Simulation summary

ScHfSi (space group P63/mmc, No. 194), (11-20) face, 9.3 Å film / optB88-vdW / DOS near E_F (about ±0.2 eV): 1.155 states/eV per atom
SnSi3Ge2N8 (space group Pm) / MACE-MPA-0+D3(BJ) (machine-learned potential) / isotropic aggregate V_P: 7.534 km s⁻¹ / aggregate shear-wave velocity V_S: 4.063 km s⁻¹ / Debye temperature from elastic constants: 591.1 K
lutetium (Lu) (space group P63/mmc, No. 194), (0001) face, 10.9 Å film / PBE / DOS near E_F (about ±0.2 eV): 2.352 states/eV per atom
Rb2KAlF6 (space group Fm-3m, No. 225) / PBEsol / unit cell dimension a: 8.655 angstrom [measured: a = 8.689 Å (elpasolite, single crystal, 293 K, single-crystal X-ray diffraction)]
KCoO2 (space group Cmme, No. 67), Mn_Co, 1 in 8 / LDA / computed largest gap near E_F: 0.234 eV
Cr (space group Im-3m) / AM05 (remark: doubtful) / DOS near E_F (about ±0.2 eV): 0.716 states/eV per atom / mean Fermi velocity ⟨v_F⟩: 5.190 10⁵ m/s
Y2Pd2Pb (space group P4/mbm, No. 127), (100) face, 11.6 Å film / vdW-DF-cx (remark: doubtful) / DOS near E_F (about ±0.2 eV): 0.526 states/eV per atom
SnSi4C3Ge2 (space group R3m), (11-20) surface, 5.3 Å film / PBE / work function: 4.47 eV